Q: What does HSE06 with independent particles give for 2H-MoSe2 (P63/mmc) (wavelength: 1550)?
A: The α at 1550 nm based on the HSE06 electronic structure is 0 per μm and the independent-particle optical dielectric constant from the HSE06 band structure is 12.01.
In experiments on it, the electronic permittivity is 17.1 (2H, in the basal plane, infrared reflectivity).